compound, case, theory, remark, result
polar orthorhombic (Pca21) Hf0.5Zr0.5O2 with uncompensated vacancies on 1.56% of the O sites, "clamped to the polar phase's (111) plane at 0% biaxial strain, in its own lowest orientation, one quasi-random Hf16Zr16O63 cell", r2SCAN+rVV10, -, effective coordination number of Hf 6.8; mean bond length of Hf 2.133 Å; effective coordination number of Zr 6.5; mean bond length of Zr 2.143 Å; effective coordination number of O 3.4; mean bond length of O 2.137 Å
"Hf-site co-substituted SrHfO3 perovskite (1 In + 1 Ta, 8-f.u. cell)", "lowest arrangement found, stress-free, space group P-1", r2SCAN+rVV10, not checked against measurements, effective coordination number of Hf 6; largest displacement of Hf from its ideal site 0.00 Å; mean bond length of Ta 1.993 Å; shortest bond of Ta 1.955 Å; effective coordination number of Ta 6; largest displacement of Ta from its ideal site 0.00 Å
Pbcn-phase HfO2 with 1.56% uncompensated O vacancies on the O sublattice, "clamped to the polar phase's (001) plane at 0% biaxial strain, in its own lowest orientation, Hf32O63 cell", r2SCAN+rVV10, -, effective coordination number of Hf 5.8; mean bond length of Hf 2.091 Å; effective coordination number of O 2.9; mean bond length of O 2.091 Å